DFT results

DFT-r2SCAN run on BaF5Ru (space group #14) finished: G-modulus = 18 GPa, Young's modulus = 49 GPa